DFT results

According to r2SCAN meta-GGA, Ba on In's site in InAlP2 (P-4m2) has a distance from the Ba atom to its nearest neighbour, P (charge +1) of 2.91 Å, a displacement of the Ba atom from the lattice site (charge +1) of 0.91 Å, a distance from the Ba atom to its nearest neighbour, P (charge 0) of 2.88 Å, a displacement of the Ba atom from the lattice site (charge 0) of 0.69 Å, a distance from the Ba atom to its nearest neighbour, P (charge -1) of 2.92 Å and a displacement of the Ba atom from the lattice site (charge -1) of 0.40 Å.